First-principles data

Ti8Si (#139) was studied in r2SCAN meta-GGA, where its mean atoms-in-molecules (AIM) charge on Ti equals 0.25 e and its mean atoms-in-molecules (AIM) charge on Si equals -2.01 e.
Pd8CuGe2 (Immm) was studied in r2SCAN meta-GGA, where its mean atoms-in-molecules (AIM) charge on Pd equals -0.16 e, its mean atoms-in-molecules (AIM) charge on Cu equals 0.27 e and its mean atoms-in-molecules (AIM) charge on Ge equals 0.53 e.
Within r2SCAN meta-GGA, Y5Mg3 (P4/mmm) is found to have a mean atoms-in-molecules (AIM) charge on Y of 0.70 e and a mean atoms-in-molecules (AIM) charge on Mg of -1.00 e.
FrGdGeS4 (P212121) was studied in r²SCAN+rVV10, where its mean atoms-in-molecules (AIM) charge on Fr equals 0.85 e, its mean atoms-in-molecules (AIM) charge on Gd equals 1.96 e, its mean atoms-in-molecules (AIM) charge on Ge equals 1.40 e and its mean atoms-in-molecules (AIM) charge on S equals -1.05 e.
InRhHo (#189) was studied in r2SCAN meta-GGA, where its mean atoms-in-molecules (AIM) charge on Ho equals 1.56 e, its mean atoms-in-molecules (AIM) charge on Rh equals -1.50 e and its mean atoms-in-molecules (AIM) charge on In equals -0.06 e.
Within r2SCAN meta-GGA, PbCdB2O6 (#148) is found to have a mean atoms-in-molecules (AIM) charge on Pb of 2.25 e, a mean atoms-in-molecules (AIM) charge on Cd of 1.44 e, a mean atoms-in-molecules (AIM) charge on B of 2.41 e and a mean atoms-in-molecules (AIM) charge on O of -1.42 e.
Pd3BaSi2 (#191) was studied in r2SCAN meta-GGA, where its mean atoms-in-molecules (AIM) charge on Ba equals 1.26 e, its mean atoms-in-molecules (AIM) charge on Pd equals -0.67 e and its mean atoms-in-molecules (AIM) charge on Si equals 0.38 e.
Cs2PO3F (#62) was studied in r2SCAN meta-GGA, where its mean atoms-in-molecules (AIM) charge on Cs equals 0.90 e, its mean atoms-in-molecules (AIM) charge on P equals 3.83 e, its mean atoms-in-molecules (AIM) charge on O equals -1.59 e and its mean atoms-in-molecules (AIM) charge on F equals -0.87 e.
Within r²SCAN+rVV10, C18H28Cl4N4O10S2Zn (P-1) is found to have a mean atoms-in-molecules (AIM) charge on Cl of -0.17 e.
BiPtCa4O (#107) was studied in r²SCAN+rVV10, where its mean atoms-in-molecules (AIM) charge on Ca equals 1.40 e, its mean atoms-in-molecules (AIM) charge on Pt equals -2.05 e, its mean atoms-in-molecules (AIM) charge on Bi equals -2.00 e and its mean atoms-in-molecules (AIM) charge on O equals -1.53 e.
Ti2Y2SiO9 (#12) was studied in r2SCAN meta-GGA, where its mean atoms-in-molecules (AIM) charge on Y equals 2.31 e, its mean atoms-in-molecules (AIM) charge on Ti equals 2.34 e, its mean atoms-in-molecules (AIM) charge on Si equals 3.32 e and its mean atoms-in-molecules (AIM) charge on O equals -1.40 e.
Within r2SCAN meta-GGA, K3Sc(PO4)2 (P-3) is found to have a mean atoms-in-molecules (AIM) charge on K of 0.87 e, a mean atoms-in-molecules (AIM) charge on Sc of 2.21 e, a mean atoms-in-molecules (AIM) charge on P of 3.86 e and a mean atoms-in-molecules (AIM) charge on O of -1.57 e.
Within r2SCAN meta-GGA, Mn2Pd9In (P4/mmm) is found to have a mean atoms-in-molecules (AIM) charge on Mn of 0.97 e, a mean atoms-in-molecules (AIM) charge on Pd of -0.31 e and a mean atoms-in-molecules (AIM) charge on In of 0.84 e.
MnLi2PoO6 (#34) was studied in r2SCAN meta-GGA, where its mean atoms-in-molecules (AIM) charge on Li equals 0.91 e, its mean atoms-in-molecules (AIM) charge on Mn equals 2.01 e, its mean atoms-in-molecules (AIM) charge on Po equals 2.96 e and its mean atoms-in-molecules (AIM) charge on O equals -1.13 e.
CaCuSi4O10 (P4/ncc) was studied in r²SCAN+U, where its mean atoms-in-molecules (AIM) charge on Ca equals 1.66 e, its mean atoms-in-molecules (AIM) charge on Cu equals 1.27 e, its mean atoms-in-molecules (AIM) charge on Si equals 3.35 e and its mean atoms-in-molecules (AIM) charge on O equals -1.63 e.
Within r2SCAN meta-GGA, glaserite-type V2ErK3O8 (#164) is found to have a mean atoms-in-molecules (AIM) charge on K of 0.87 e, a mean atoms-in-molecules (AIM) charge on Er of 2.24 e, a mean atoms-in-molecules (AIM) charge on V of 2.24 e and a mean atoms-in-molecules (AIM) charge on O of -1.17 e.
Within r²SCAN+rVV10, Zr2MnK2S6 (#12) is found to have a mean atoms-in-molecules (AIM) charge on K of 0.82 e, a mean atoms-in-molecules (AIM) charge on Mn of 1.29 e, a mean atoms-in-molecules (AIM) charge on Zr of 2.22 e and a mean atoms-in-molecules (AIM) charge on S of -1.23 e.
InZr (#123) was studied in r2SCAN meta-GGA, where its mean atoms-in-molecules (AIM) charge on Zr equals 0.87 e and its mean atoms-in-molecules (AIM) charge on In equals -0.87 e.
Ni4FeY (#65) was studied in r2SCAN meta-GGA, where its mean atoms-in-molecules (AIM) charge on Y equals 1.72 e, its mean atoms-in-molecules (AIM) charge on Fe equals 0.16 e and its mean atoms-in-molecules (AIM) charge on Ni equals -0.47 e.
Within r2SCAN meta-GGA, Ru2InSr6O12 (#12) is found to have a mean atoms-in-molecules (AIM) charge on Sr of 1.60 e, a mean atoms-in-molecules (AIM) charge on In of 1.96 e, a mean atoms-in-molecules (AIM) charge on Ru of 1.97 e and a mean atoms-in-molecules (AIM) charge on O of -1.29 e.
La4O4Se3 (#38) was studied in r2SCAN meta-GGA, where its mean atoms-in-molecules (AIM) charge on La equals 2.05 e, its mean atoms-in-molecules (AIM) charge on O equals -1.36 e and its mean atoms-in-molecules (AIM) charge on Se equals -0.92 e.
Nb2Po4OCl10 (#2) was studied in r²SCAN+rVV10, where its mean atoms-in-molecules (AIM) charge on Nb equals 2.55 e, its mean atoms-in-molecules (AIM) charge on Po equals 0.44 e, its mean atoms-in-molecules (AIM) charge on O equals -1.05 e and its mean atoms-in-molecules (AIM) charge on Cl equals -0.58 e.
CrK3S3 (#12) was studied in r²SCAN+rVV10, where its mean atoms-in-molecules (AIM) charge on K equals 0.81 e, its mean atoms-in-molecules (AIM) charge on Cr equals 1.29 e and its mean atoms-in-molecules (AIM) charge on S equals -1.24 e.
AlInScY (#216) was studied in r2SCAN meta-GGA, where its mean atoms-in-molecules (AIM) charge on Y equals 1.34 e, its mean atoms-in-molecules (AIM) charge on Sc equals 1.32 e, its mean atoms-in-molecules (AIM) charge on In equals -1.40 e and its mean atoms-in-molecules (AIM) charge on Al equals -1.27 e.
CdClF (R-3m) was studied in r²SCAN+rVV10, where its mean atoms-in-molecules (AIM) charge on Cd equals 1.37 e, its mean atoms-in-molecules (AIM) charge on Cl equals -0.59 e and its mean atoms-in-molecules (AIM) charge on F equals -0.78 e.
InNi2CoC (#123) was studied in r2SCAN meta-GGA, where its mean atoms-in-molecules (AIM) charge on Co equals 0.29 e, its mean atoms-in-molecules (AIM) charge on Ni equals 0.16 e, its mean atoms-in-molecules (AIM) charge on In equals 0.53 e and its mean atoms-in-molecules (AIM) charge on C equals -1.14 e.
Within r²SCAN+rVV10, SrCd5Cl12 (C2/m) is found to have a mean atoms-in-molecules (AIM) charge on Sr of 1.62 e, a mean atoms-in-molecules (AIM) charge on Cd of 1.21 e and a mean atoms-in-molecules (AIM) charge on Cl of -0.64 e.
Within r2SCAN meta-GGA, BaYAuSi3 (Fmmm) is found to have a mean atoms-in-molecules (AIM) charge on Ba of 1.22 e, a mean atoms-in-molecules (AIM) charge on Y of 1.69 e, a mean atoms-in-molecules (AIM) charge on Au of -1.28 e and a mean atoms-in-molecules (AIM) charge on Si of -0.54 e.
AlMgON (#29) was studied in r2SCAN meta-GGA, where its mean atoms-in-molecules (AIM) charge on Mg equals 1.72 e, its mean atoms-in-molecules (AIM) charge on Al equals 2.50 e, its mean atoms-in-molecules (AIM) charge on O equals -1.75 e and its mean atoms-in-molecules (AIM) charge on N equals -2.47 e.
Within r2SCAN meta-GGA, TiVGaC (P-3m1) is found to have a mean atoms-in-molecules (AIM) charge on Ti of 1.49 e, a mean atoms-in-molecules (AIM) charge on V of 1.23 e, a mean atoms-in-molecules (AIM) charge on Ga of -0.79 e and a mean atoms-in-molecules (AIM) charge on C of -1.93 e.
Within r2SCAN meta-GGA, Pt3Mn (#139) is found to have a mean atoms-in-molecules (AIM) charge on Mn of 1.11 e and a mean atoms-in-molecules (AIM) charge on Pt of -0.37 e.
Ag2Au7Al2 (Imm2) was studied in r2SCAN meta-GGA, where its mean atoms-in-molecules (AIM) charge on Ag equals 0.19 e, its mean atoms-in-molecules (AIM) charge on Au equals -0.60 e and its mean atoms-in-molecules (AIM) charge on Al equals 1.90 e.